First-principles data

| compound | symmetry | case | functional | result |
|---|---|---|---|---|
| CuPdZr$_2$ | #123 | +2% uniaxial deformation along [110] | DFT (PBEsol) | cell volume per atom 17.5 Å^3/atom |
| MnSO4 | Cmcm | - | optB86b-vdW | net magnetization 0.83 μB per atom |